Simulation summary

When orthorhombic Co4 Cu3 Fe1 (space group Pmmm) ((100) in-plane biaxial strain of +1%) is calculated with PBEsol, the atomic volume is 10.9 Å³/atom.
When monoclinic C4H5F2NO2 (space group P2_1/c) (at 3 gigapascals) is calculated with Hartree-Fock, the theoretical bandgap energy is 15.71 eV.
We ran PBEsol+SOC on tetragonal B2 Fe3 (space group P4/mbm) (at 6 gigapascals) and found that its DOS within ~0.2 eV of EF is 0.816 states/eV per atom, its maximum site-projected spin moment is 1.744 μB and its largest magnitude of the atomic orbital moment μL is 0.044 μB.
We ran PBEsol on palmierite-type Ba3Nb2O8 ((0001) in-plane biaxial strain of -1%) and found that its theoretical bandgap energy is 4.58 eV.